Within PBEsol, the Y-Cu-Ga compound Y2Cu2Ga (space group Immm) is found to have a volume of 19.0 Å³/atom.
A (11-20) slab of magnesium copper sulfide (MgCuS2) (space group P3m1) (3.8 Å thick layer) was studied in r2SCAN, where its density of states within about 0.2 eV of the Fermi level equals 0.696 states/eV per atom.
Within PBEsol, C substituting for N (site 4 of 4) in InAl3N4 (space group Pm) (6.25% C) is found to have a net spin moment of the cell of 0.998 μB and a largest spin moment on one atom of 0.268 μB.
Within LDA, a (100) slab of cadmium zinc sulfide (CdZn4S5) (space group Imm2) (3.8 Å thick layer) (remark: doubtful: it includes the strain energy of another functional's geometry) is found to have a surface energy of 0.58 J/m2.
A neutral vacancy on the germanium sublattice (VGe) in lanthanum silver aluminum germanide (La3AgAl3Ge2) (space group P31m) (relative to the pure elements, supercell of 27 atoms) was studied in LDA (remark: doubtful: it includes the strain energy of another functional's geometry), where its formation energy equals 2.03 eV.
Within AM05, a tin atom occupying an aluminum lattice site (SnAl) (site 1 of 4) in GaAl2AsSb2 (space group P3m1) (sublattice concentration 1/16) (remark: doubtful: it includes the strain energy of another functional's geometry) is found to have a substitution energy of 0.77 eV.
A neutral vacancy on the iodine sublattice (VI) (next to 1 Cl and 1 I) in iodine chloride (space group Cm) (32-site supercell, μ_I at the I-rich limit) was studied in r²SCAN+D4 (remark: doubtful: it includes the strain energy of another functional's geometry), where its formation energy equals 1.08 eV.
Within r2SCAN, a neutral vacancy on the bismuth sublattice (VBi) in BiSbTe (space group Pnma) (relative to the pure elements, supercell of 24 atoms) is found to have a formation energy of 1.38 eV.
A neutral O vacancy (site 3 of 5) in YAgW2O8 (space group C2/m) (24-atom cell) was studied in WC, where its calculated widest gap near the Fermi level equals 1.344 eV and its calculated gap between filled and empty levels equals 1.159 eV.
Within HISS, a (11-20) slab of thallium chromium fluoride (Tl2CrF6) (space group P-3m1) (8.7 Å thick layer) is found to have an ionization energy of 8.59 eV.
Within PBEsol, Sb substituting for Mo in TiV2MoN4 (space group P3m1) (1 in 4) is found to have a density of states within about 0.4 eV of the Fermi level of 0.433 states/eV per atom.
A neutral platinum antisite on the magnesium site (PtMg) in Mg-Ti-Pt compound MgTiPt6 (space group P4/mmm) (relative to the pure elements, supercell of 32 atoms) was studied in OFR2 (remark: doubtful: it includes the strain energy of another functional's geometry), where its formation energy equals 2.78 eV.
A bismuth atom occupying a manganese lattice site (BiMn) in cesium manganese tin telluride (Cs2MnSnTe4) (space group P-1) (sublattice concentration 1/4) was studied in r²SCAN+rVV10, where its net spin moment of the cell equals 14 μB and its largest spin moment on one atom equals 4.522 μB.
Within r2SCAN, a neutral O vacancy (site 1 of 4) in LuWO4Cl (space group P-1) (28-atom cell, from the pure elements) (remark: doubtful: it includes the strain energy of another functional's geometry) is found to have a formation energy of 5.59 eV.
Within HSE06, a (110) slab of Sc-Zr compound Sc4Zr5 (space group I4/mmm) (6.7 Å thick layer) is found to have a density of states within about 0.2 eV of the Fermi level of 1.365 states/eV per atom.
Neutral interstitial magnesium (Mg_i) in Mg-Ga-Sn compound Mg14GaSn (space group P-6m2) (32-atom host supercell) was studied in LDA, where its density of states within about 0.4 eV of the Fermi level equals 0.359 states/eV per atom.
A vanadium atom occupying a tungsten lattice site in zirconium tungsten nitride (Zr3WN6) (space group Cmc21) (sublattice concentration 1/4) was studied in r2SCAN, where its lattice constant a equals 8.614 Å, its lattice constant b equals 10.87 Å, its lattice constant c equals 5.281 Å, its mean distance from the doped site to its 4 nearest neighbours equals 1.803 Å and its change in volume per atom equals -1.094 %.
Al substituting for As in Sc4AsTe3 (space group Cmmm) (1 in 4) was studied in PBEsol, where its density of states within about 0.4 eV of the Fermi level equals 0.530 states/eV per atom.
A (11-20) slab of Sc2SbTe (space group R3m) (6.0 Å thick layer) was studied in MS0 (remark: doubtful: it includes the strain energy of another functional's geometry), where its surface energy equals 0.83 J/m2.
Within r2SCAN, Zr3S2Te4 (space group R3) is found to have a density of states within about 0.4 eV of the Fermi level of 0.198 states/eV per atom.
Within mBEEF, a 2D sheet of tin tungsten molybdenum sulfide (SnWMoS6) (space group Cm) (1 monolayer) is found to have an electron affinity of 5.60 eV.
Within r2SCAN, a lead atom occupying an indium lattice site (PbIn) (next to 6 Cu) in Co-Cu-In compound CoCuIn2 (space group P6/mmm) (sublattice concentration 1/18) is found to have a density of states within about 0.4 eV of the Fermi level of 0.379 states/eV per atom, a spin polarisation near the Fermi level of -22.20 %, a net spin moment of the cell of 13.25 μB and a largest spin moment on one atom of 1.657 μB.
A neutral Sb-on-In antisite (site 4 of 4) in In4Ga3As6Sb (space group R3m) (42-atom cell, from the pure elements) was studied in HSE06 (remark: doubtful: it includes the strain energy of another functional's geometry), where its formation energy equals 2.22 eV.
Within HSE06, the (10-10) surface of BaGdO3 (space group R-3c) (3.6 Å film) (remark: doubtful: the cells may differ in a second way, such as a distortion that only some of them made, so their differences needn't come from the stated change) is found to have a calculated band gap of 0.76 eV.
Within r²SCAN+D4, the Ba-Sr-Ca compound Ba5Sr4Ca4 (space group P-1) is found to have a density of states within about 0.4 eV of the Fermi level of 1.343 states/eV per atom.
the W-Pt compound WPt12 (space group Im-3) was studied in EAM (force field), where its shear modulus (Hill average) equals 49.95 GPa, its Young's modulus (Hill average) equals 139.5 GPa, its elastic constant C11 equals 309.9 GPa, its elastic constant C12 equals 182.2 GPa, its elastic constant C44 equals 42.37 GPa and its Poisson's ratio (Hill average) equals 0.397.
Within HSE06, the (110) surface of ZnInSn (space group F-43m) (9.3 Å film) is found to have a calculated band gap of 0.00 eV.
Within PBEsol, a (100) slab of Ga5As4Sb (space group I-4) (9.1 Å thick layer) is found to have an electron affinity of 3.92 eV.
Within r2SCAN, Hf4AuGeN2 (space group P-6m2) is found to have a density of states within about 0.4 eV of the Fermi level of 0.366 states/eV per atom.
cobalt nickel telluride (CoNi2Te2) (space group Ibam) was studied in r²SCAN+rVV10, where its volume equals 16.0 Å³/atom.
Within HSE06, a (010) slab of Ag2Te2S (space group C2/m) (4.2 Å thick layer) is found to have a calculated band gap of 0.30 eV.
Within PBEsol, a neutral gold antisite on the copper site (AuCu) (13-fold site) in Au-Cu compound Au4Cu3 (space group I4/mmm) (35-atom host supercell) is found to have a density of states within about 0.4 eV of the Fermi level of 0.294 states/eV per atom.